Calculated properties

| crystal | space group | system | functional | remark | result |
|---|---|---|---|---|---|
| β-Ga2O3 | C2/m | C on O's site next to a vacancy of O, on the O site with 4 Ga neighbours at a mean 2.01 Å and the O site with 3 Ga neighbours at a mean 1.87 Å, net spin 1 μB at charge +3 and 0 μB at charge +2 | HSE06 | one charge is never the lowest (negative U); the pair isn't bound at some charges | ΔQ in the one-dimensional configuration coordinate diagram (+3/+2) 2.51 amu^½ Å; largest atomic displacement between the +3 and +2 charge states 0.15 Å |
| hexagonal La2O3 | P-3m1 | C on La's site, net spin 1 μB at charge -2 and 2 μB at charge -3, in a metastable form at charge -3 | HISS | it has rearranged away from the named sites; one charge is never the lowest (negative U); the same atoms are lower as another defect; the host also self-traps holes; such values missed their lab check | photon energy of vertical emission on hole capture at charge -3, if radiative 4.49 eV |
| amorphous phase of In-Ga-Zn-O with 4:1:1 cation stoichiometry | - | In atom (with a share of the trapped electrons; neighbours O at 2.05, 2.09, 2.41 and 2.50 Å; nearest metal In at 2.86 Å; 4.44 Å from the defect) at interstitial H (charge -1; as a hydroxyl; nearest metals Zn at 2.4 Å, In at 2.6 Å, In at 2.7 Å, In at 3.0 Å and In at 3.3 Å) | LAK on r2SCAN geometries | such values missed their lab check, which had only other elements; a learned potential made the glass; metals trap two of the electrons, and in HSE06 such forms are almost never as stable as charge +1; includes a lasting rearrangement of the glass; the sign means little, as η is near 1 | ¹¹⁵In quadrupolar coupling constant C_Q -400 MHz; asymmetry parameter of the nuclear quadrupole interaction 0.96 |
| wurtzite aluminium nitride | - | H$_{i}$–B$_{Al}$, charge 0, spin 1/2, about Cs symmetry, nucleus: H with 1 N at 1.02 Å, part of the defect, 1.88 Å from the atom with the most spin | r2SCAN on HSE06 geometries | this charge is never the stable one | isotropic hyperfine constant a of the ¹H nucleus 1.09 MHz; ¹H anisotropic hyperfine constant b (A∥ = a + 2b) 8.21 MHz; Voronoi atomic spin population ρ 0.028 electrons |
| Nb$_4$N$_3$ | No. 139 | Fe diffusing by the vacancy mechanism, substituting for Nb, as a complex with a vacant Nb site | optB86b-vdW on r2SCAN geometries | not checked against measurements; activation energies built on it missed their lab check | barrier to migration parallel to the (001) plane 3.10 eV; E$_m$ (3D), upper bound 3.17 eV; highest transition-state energy among the impurity hops, referenced to the ground-state impurity–vacancy complex 1.19 eV |
| elementary step MoCl$_5$* → MoCl$_4$* + Cl* on Al-covered Mo(110) with 14.3 preadsorbed Al atoms per nm² | - | slab area 1.12 × 10⁻¹⁴ cm² per cell | RPBE//rev-vdW-DF2 | the top lies below the separated reactants or products | apparent activation energy relative to the gas-phase reactant -2.59 eV |
| alpha-aluminum(III) oxide | No. 167 | point defect Ir$_{i}$, charge -2, spin 1/2, about C1 symmetry, nucleus: O with 3 Al at 1.81 to 1.92 Å and 1 Ir at 2.31 Å, part of the defect, 2.31 Å from the atom with the most spin | HSE06 | a lower, rearranged state exists | smallest-magnitude principal value of the ¹⁷O hyperfine tensor -79.9 MHz; ¹⁷O principal hyperfine coupling constant (middle by magnitude) -80.4 MHz; ¹⁷O A-tensor eigenvalue of largest magnitude -160 MHz; core-polarisation term of the isotropic ¹⁷O HFCC 20.7 MHz |
| zinc-blende gallium monoarsenide | No. 216 | point defect Fe$_{i}$, charge +1, spin 3/2, about C3v symmetry, nucleus: As with 4 Ga at 2.39 to 2.46 Å, 5.01 Å from the atom with the most spin | HSE06 | the isotropic part lacks core polarization; in a test radical the isotropic part was over 25% off the all-electron value | isotropic hyperfine coupling to arsenic-75 5.38 MHz; axial component T of the As-75 hyperfine tensor (A∥ = a$_{iso}$ + 2T) 0.72 MHz |
| reaction in which ClO⁻ in water oxidizes the silicon–silicon bond of the Si model cluster SiF$_3$-SiH$_3$ | - | 1 M etchant, +3 explicit H2O, multi-step oxidation | LC-ωPBE-D3(BJ)/SMD//B3LYP-D4 | this method missed its lab check; no saddle was found, so a constrained structure stands in for it | free energy of TS1 (Si–O formation with H transfer) relative to the isolated reactants at 25 °C 44.2 kJ/mol |
| (001)-oriented tetragonal P4mm PbTiO$_3$ sandwiched between a SrO-terminated SrRuO$_3$(001) bottom electrode and a SrO-terminated SrVO$_3$(001) top electrode, electrodes shorted | - | 17 cation planes thick, ending in TiO2, cubic perovskite SrRuO3 and cubic perovskite SrVO3 strained to fit the film, abrupt single-domain model, polarized away from the top interface, reached by spontaneous reversal from the opposite polarity | LDA on r2SCAN+rVV10 geometries | the same calculation in HSE06 missed its lab check; carriers spilled into the film in r2SCAN+rVV10, so barriers and fields reflect a pinned band edge, not the interface | n-type Schottky barrier with polarisation pointing away from the interface 0.77 eV; electron Schottky barrier height with polarization pointing toward the interface -0.26 eV; depth of the valence-band maximum below the electrode Fermi level (P away from the interface) 0.79 eV; E$_F$ − E$_V$ at the interface that the polarisation points towards 1.82 eV |
| reaction Ru(EtCp)2* + O* → Ru(EtCp)* + cyclo[C(CH2CH3)(O)CHCHCHCH]* on Ru(10-15) precovered with 5.9 O per nm² | - | slab area 1.69 × 10⁻¹⁴ cm² per cell | RPBE//rev-vdW-DF2 | the layer rearranges into a higher form than its reference, and a lower one may exist; an adsorbate's ring lies on the surface, and has nearly left its metal; an adsorbed state may be short-lived; the search may have missed a lower arrangement of the layer; only an estimate, as no saddle converged | transition-state energy relative to the separately adsorbed reactants 1.83 eV |
| 2H-moly disulfide | - | point defect N$_{S}$, net magnetization 1 μB (q = 0), 0 μB (q = -1) | HISS | this method missed its lab check | acceptor ionization energy (0/1-) 0.26 eV; charge-state transition level (0/1-) under the CBM 1.06 eV |
| a Si vacancy near the interface of SiO2 on relaxed Si0.25Ge0.75(001) | - | 1.0 Å into the Si0.25Ge0.75 from interface 1, at a site bonded to 1 Ge + 1 O + 2 Si | r²SCAN | one site in one model; a nearby site is lower; a lower state of another sort isn't counted; includes a wider rearrangement of the stack; its rebonding leaves an atom further out short of a bond; not converged with the cell's size; the same calculation in HSE06 missed its lab check | defect effective U parameter centered on charge state -1 0.39 eV |
| bare monoclinic-phase ZrO$_2$ (-111) substrate | - | surface Zr atom (bonded to 6 O, and to F of the adsorbate; 1.3 Å below the adsorbate-free surface's top heavy atom) beside reacted SiMe3F (split into C3H9Si (on O) and F (on Zr)), 0.75 nm⁻² coverage | HSE06 ΔSCF on r2SCAN+rVV10 geometries | its lab check passed, but had no case like this; its calibration, in a metal, may not carry over; other products may be lower; less sure for a transition metal in a compound | Zr 3d5/2 core-level binding energy (CLBE, from the surface's pre-adsorption vacuum level, aligned to one measured peak) 186.89 eV |
| reaction Ti(CH3)(NH3)Cp2* → Ti(CH3)Cp2* + NH3* on N/Ti-terminated TiN(100) | - | - | r2SCAN+rVV10//rev-vdW-DF2 | this method puts whole depositions too far uphill | ΔE of reaction with adsorbates at infinite separation -0.95 eV |
| amorphous GaZnO_x (Ga/Zn = 1/1) | - | O atom (bonded to 2 Ga and 2 Zn; 3.49 Å from the defect) at interstitial H (charge +1; as a hydroxyl; nearest metals Zn at 2.3 Å, Ga at 2.6 Å, Ga at 2.6 Å, Zn at 2.6 Å and Zn at 2.7 Å) | HSE06 on r2SCAN geometries | such values missed their lab check; a learned potential made the glass; the sign means little, as η is near 1 | ¹⁷O quadrupolar coupling constant C_Q -2.25 MHz |
| fluorinated monoclinic HfO2(001), with 7.6 bridging F per nm², then modified (O replaced by 2 F: 0.9 per nm²) | - | recoil ejection of HfF3 from the surface, kick along the outward normal to the group HfF3 as a whole with ligands that it shared with its neighbours, which has 4 Hf-O and 3 F-Hf bonds to the surface and whose Hf lies 2.30 Å below the highest atom, 1.06 nm² cell at 0 K, one trajectory after a recoil of 23.94 eV, the departing fragment being the kicked atoms with any ligands that hung on them, less any that have broken away | r2SCAN molecular dynamics | may be off, as the trajectory didn't conserve energy well | Δz(t = 13.29 fs) of the outgoing fragment 0.57 Å; Δz(t = 26.16 fs) of the outgoing fragment 1.07 Å; Δz(t = 39.89 fs) of the outgoing fragment 1.55 Å; Δz(t = 54.9 fs) of the outgoing fragment 2.03 Å; Δz(t = 72.59 fs) of the outgoing fragment 2.54 Å; Δz(t = 90.39 fs) of the outgoing fragment 3.01 Å |
| product complex of the gas-phase abstraction Cu(dmap)2 + OH → Cu(CH3N(CH3)CH2C(CH3)O)(dmap) + H2O | - | singlet; dmap: 1-dimethylamino-2-propoxide | PBE0-D3(BJ)//ωB97X-D3(BJ) | not checked against measurements | relative enthalpy ΔH at 298 K (isolated reactants taken as zero) -257.8 kJ/mol |
| elementary step Al(CH$_3$)$_2$Cl(ads) + CuCl(ads) → Al(CH$_3$)$_2$Cl$_2$(ads) + Cu(ads) on θ-CuAl$_2$(101) (Al/Cu termination) | - | - | harmonic transition-state theory on r2SCAN+rVV10//rev-vdW-DF2 | the same calculation in rev-vdW-DF2 missed its lab check on barriers; the surface itself rearranges; the path's real top is probably higher; only an estimate, as no saddle converged | log10 of the forward rate constant in s⁻¹ at 200 °C, per site at unit coverages 6.3; log10 of the forward rate constant in s⁻¹ at 300 °C, per site at unit coverages 7.3; log10 of the forward rate constant in s⁻¹ at 400 °C, per site at unit coverages 8.0; log10 of the reverse rate coefficient in s⁻¹ per surface site at 300 °C, for unit coverages of the reacting species 10.4 |
| amorphous phase of In-Ga-Zn-O with 1:1:4 cation stoichiometry | - | O atom (bonded to 1 In and 3 Zn; 3.04 Å from the defect) at an O vacancy with one H 2.9 Å away (charge -1; as H on metal; the missing O was bonded to 4 Zn; the metals nearest to the vacant site are Zn at 1.1 Å, Zn at 1.6 Å, Zn at 2.2 Å, Zn at 3.2 Å and Zn at 3.3 Å) | LAK on r2SCAN geometries | such values missed their lab check; a learned potential made the glass; metals trap two of the electrons, and in HSE06 such forms are almost never as stable as charge +1; includes a lasting rearrangement of the glass | ¹⁷O quadrupolar coupling constant C_Q 2.57 MHz |
| In$_2$O$_3$ in non-crystalline form | - | reaction In-O + NH3 → In-NH2 + H-O of one molecule with one In-O bond, lowest value found among bonds of this type | PBE0-D3(BJ) on r2SCAN+rVV10 geometries | barely checked against measurements; a learned potential made the glass; probably about 0.2 eV too low, to judge by coupled cluster on molecules; the search is unsure in glasses with a metal | transition state energy E$_{TS}$ (referenced to the free gas and pristine glass) 0.47 eV |
| short-circuited Ru(0001)/ZrO$_2$(111)/Ru(0001) capacitor with a polar Pca2_1 film | - | abrupt-interface single-domain slab with 10 cation planes, film lattice imposed in plane on hcp Ru, zero of polarization at cubic fluorite | PBEsol on r2SCAN+rVV10 geometries | not checked against measurements | through-thickness electric field in the film (positive along P, negative against it) 0.8 MV/cm |
| AlI* on Al-terminated D0₂₃ (tI16) ZrAl$_3$(110) | - | - | detailed balance with unit sticking on r2SCAN+rVV10//rev-vdW-DF2 | the same calculation in rev-vdW-DF2 missed its lab check on binding energies | base-10 logarithm of the desorption rate constant in s⁻¹ at 200 °C -9.6; base-10 logarithm of the desorption rate constant in s⁻¹ at 300 °C -5.1; base-10 logarithm of the desorption rate constant in s⁻¹ at 400 °C -2.0 |
| B1 magnesium monoxide | - | Sc$_{Mg}$–F$_{O}$, charge 0, spin 1, about Cs symmetry, nucleus: O with 5 Mg at 2.02 to 2.14 Å and 1 Sc at 2.19 Å, 2.19 Å from the atom with the most spin, mean of 2 alike | r2SCAN on HSE06 geometries | the ground state is unsure | ¹⁷O nuclear quadrupole coupling e²Qq/h -0.90 MHz; Voronoi atomic spin population ρ 0.061 electrons |